DFT results

DFT-r2SCAN predicts that the technetium osmium carbide Tc2Os3C (space group P6_3/mmc, No. 194) has an elastic shear modulus of 164 GPa and a Young's modulus E of 430 GPa. r2SCAN+U predicts that Ca3Fe7O24Si6 (space group C2, No. 5) has an elastic shear modulus of 77 GPa and a Young's modulus E of 198 GPa. r2SCAN+rVV10 gives Al4BeSb4Te4Zn3 (space group Pm, No. 6) an elastic shear modulus of 29 GPa and a Young's modulus E of 75 GPa. r2SCAN+rVV10 predicts that IMoNaO6 (space group P2_12_12, No. 18) has an elastic shear modulus of 24 GPa and a Young's modulus E of 62 GPa. DFT-r2SCAN predicts that Be2TiO4 (space group Cmmm) has an elastic shear modulus of 140 GPa and a Young's modulus E of 349 GPa. DFT-r2SCAN gives the sodium strontium tantalum oxide NaSr2Ta3O9 (space group P-3c1, No. 165) an elastic shear modulus of 86 GPa and a Young's modulus E of 221 GPa. DFT-r2SCAN gives orthorhombic SrSnO3 (space group Pnma) an elastic shear modulus of 86 GPa and a Young's modulus E of 218 GPa. DFT-r2SCAN gives SrNiAl3 intermetallic (space group I4mm, No. 107) an elastic shear modulus of 41 GPa and a Young's modulus E of 104 GPa. DFT-r2SCAN gives SrCr2O4 (space group Pnma) an elastic shear modulus of 107 GPa and a Young's modulus E of 268 GPa. r2SCAN+U gives the gadolinium titanium molybdenum oxide GdTiMoO6 (space group P2_1/m, No. 11) an elastic shear modulus of 88 GPa and a Young's modulus E of 226 GPa. r2SCAN+U predicts that orthorhombic bismuth chromite has an elastic shear modulus of 88 GPa and a Young's modulus E of 228 GPa. DFT-r2SCAN predicts that the cadmium hafnium nitride CdHfN2 (space group P3m1, No. 156) has an elastic shear modulus of 63 GPa and a Young's modulus E of 170 GPa.